{"compound": "Sr2HoRuO6", "space_group": "P21/c", "system": "(010) surface, ending in O over O and Sr, from the bulk band edges", "method": "HSE06", "remark": "4f levels left out", "CBM depth below vacuum [eV]": 4.22}
{"compound": "cubic TiFeRhAl intermetallic", "space_group": "F-43m", "system": "(100) face, FeRh termination above TiAl, from the bulk band edges", "method": "HSE06", "CBM depth below vacuum [eV]": 2.79}
{"compound": "tetragonal In4GeSb2Te", "space_group": "I-42m", "system": "(110) face, a half layer of Sb termination above In, from the bulk band edges", "method": "r2SCAN+rVV10", "CBM depth below vacuum [eV]": 5.00}
{"compound": "Y6MnGe2S14", "space_group": "P3", "system": "(10-10) surface, ending in S over S and Y, from the bulk band edges", "method": "HSE06", "CBM depth below vacuum [eV]": 3.48}
{"compound": "orthorhombic potassium nickel sulfide K2Ni3S4", "space_group": "Fddd", "system": "(001) face, K termination above 2 S, from the bulk band edges", "method": "HSE06", "CBM depth below vacuum [eV]": 1.71}
{"compound": "L-LiTa3O8", "system": "(101) face, 8 O termination above LiTa3, from the bulk band edges", "method": "r2SCAN", "CBM depth below vacuum [eV]": 4.96}
{"compound": "WO(P2O7)", "space_group": "C2/m", "system": "(201) surface, ending in O over 2 O, P (out of OP), half a plane of W, O (out of OP), 2 O and O, from the bulk band edges", "method": "HSE06", "CBM depth below vacuum [eV]": 5.02}
{"compound": "SnO(SO4)", "space_group": "C2/c", "system": "(100) surface, ending in O over O and SnOS, from the bulk band edges", "method": "HSE06", "CBM depth below vacuum [eV]": 4.75}
{"compound": "LaTa3O9", "space_group": "Pnma", "system": "(001) surface, ending in 2 Ta over O, from the bulk band edges", "method": "r2SCAN", "CBM depth below vacuum [eV]": 2.64}
{"compound": "barite-type barium selenate", "system": "(210) face, O termination above O and 2 O, from the bulk band edges", "method": "HSE06", "CBM depth below vacuum [eV]": 2.83}
{"compound": "orthorhombic yttrium(III) selenide", "space_group": "Fddd", "system": "(001) face, YSe2 termination above Y2Se2, from the bulk band edges", "method": "HSE06", "CBM depth below vacuum [eV]": 3.48}
{"compound": "monoclinic C8H12Cu2O8P2", "space_group": "P21/c", "system": "(001) face, H (out of H2P) termination above H (out of HO), HO, a half layer of C, O (out of HO), HP (out of H2P) and CH, from the bulk band edges", "method": "HSE06", "CBM depth below vacuum [eV]": 4.19}
{"compound": "Sc2GeS4", "space_group": "Pnma", "system": "(001) surface, ending in Ge over S and S, from the bulk band edges", "method": "r2SCAN", "CBM depth below vacuum [eV]": 3.93}
{"compound": "orthorhombic zirconium triselenide", "space_group": "Cmcm", "system": "(110) face, Se termination above Zr, from the bulk band edges", "method": "HSE06", "CBM depth below vacuum [eV]": 4.41}
{"compound": "orthorhombic rubidium erbium copper sulfide RbEr2Cu3S5", "space_group": "Cmcm", "system": "(130) face, Cu termination above Rb, from the bulk band edges", "method": "r2SCAN", "remark": "4f levels left out", "CBM depth below vacuum [eV]": 2.53}
{"compound": "Rb2Nb6VCl18", "space_group": "R-3", "system": "(10-11) surface, ending in Cl over V, from the bulk band edges", "method": "HSE06", "CBM depth below vacuum [eV]": 4.12}
{"compound": "tetragonal BaAgTeF", "space_group": "P4/nmm", "system": "(100) face, BaAgTeF termination above BaAgTeF, from the bulk band edges", "method": "HSE06", "CBM depth below vacuum [eV]": 1.63}
{"compound": "monoclinic Cu2CdSiSeS3", "space_group": "Cm", "system": "(010) face, Cu termination above S, from the bulk band edges", "method": "r2SCAN", "CBM depth below vacuum [eV]": 4.36}
{"compound": "orthorhombic Hf2N2S", "space_group": "Immm", "system": "(101) face, Hf termination above N, from the bulk band edges", "method": "r2SCAN", "CBM depth below vacuum [eV]": 1.58}
{"compound": "triclinic calcium carbonate", "space_group": "P-1", "system": "(001) face, O termination above CaC, from the bulk band edges", "method": "r2SCAN", "CBM depth below vacuum [eV]": 1.40}
{"compound": "wurtzite AlSb", "space_group": "P63mc", "system": "(11-20) surface, ending in AlSb over AlSb, from the bulk band edges", "method": "r2SCAN+rVV10", "CBM depth below vacuum [eV]": 3.52, "experimental value": "AlSb (F-43m): electron affinity 3.64 eV"}
{"compound": "matlockite-type neodymium oxychloride", "system": "(001) face, Cl termination above Nd, from the bulk band edges", "method": "HSE06", "remark": "4f levels left out", "CBM depth below vacuum [eV]": 2.10}
{"compound": "tetragonal Cu2BeSiS4", "space_group": "I-42m", "system": "(102) face, Cu2BeSiS4 termination above Cu2BeSiS4, from the bulk band edges", "method": "r2SCAN", "CBM depth below vacuum [eV]": 3.61}
{"compound": "La3MnGaS7", "space_group": "P63", "system": "(11-20) surface, ending in La over LaS2, from the bulk band edges", "method": "HSE06", "CBM depth below vacuum [eV]": 1.54}